DLPNO-CCSD(T)/CBS//B3LYP-D4 plus ωB97M-V/SMD solvation gives F⁻-induced cleavage of the Si-C bond of SiF3-CH2NH2 in water (cluster model of an as-deposited or plasma-treated low-k film) (3 additional explicit water molecules, 1 M etchant, associative mechanism) (remark: this method missed its lab check; the change with temperature is unreliable) a log10 of the Eyring rate constant per bond (s⁻¹) at 80 °C and 1 M etchant of -4.4.
LC-ωPBE-D3(BJ)/SMD//B3LYP-D4 predicts that hydrolytic Si–N scission mediated by aqueous H3PO4 in a Si(NH2)2F-NH2 cluster representing silicon nitride (3 additional explicit water molecules, 1 M etchant, associative mechanism) (remark: this method missed its lab check; the change with temperature is unreliable; another of the molecules may react from a side branch more easily; ωB97M-V's Si-N barriers are far below those from measured etch rates) has a log10 of the Eyring rate constant per bond (s⁻¹) at 80 °C and 1 M etchant of 5.5 and a log10 of the Eyring rate constant per bond (s⁻¹) at 160 °C and 1 M etchant of 6.8.
ωB97M-V/C-PCM//B3LYP-D4 gives the oxidative attack of aqueous H2O2, together with NH3, on the Ge–Si bond of the SiGe model cluster Ge(OH)3-SiH3 (microsolvated by 3 additional waters, 1 M etchant with its components preassociated, oxidation via a stepwise route) (remark: this method missed its lab check; the change with temperature is unreliable; ωB97M-V's barriers for Ge and SiGe are far above those from measured etch rates) a log10 k (Eyring, per bond, k in s⁻¹, 80 °C, 1 M preassociated etchant) of 3.1.
ωB97M-V/C-PCM//B3LYP-D4 gives the aqueous cleavage of the Ti-O bond of Ti(OH)3-OSi(OH)3 (a cluster model of a silicate of Ti) by HCl (3 further explicit waters, etchant at 1 mol/L, its parts already together, a path on which the metal first binds the new group) (remark: this method missed its lab check; the change with temperature is unreliable; the metal has fewer neighbors than in many solids, so may react far more easily than its film; the metal may hold too few waters; ωB97M-V's barriers on metals are below measured ones; forms with a further bridge, which can be much lower, were left out) a log10 k (Eyring, per bond, k in s⁻¹, 80 °C, 1 M preassociated etchant) of 5.4.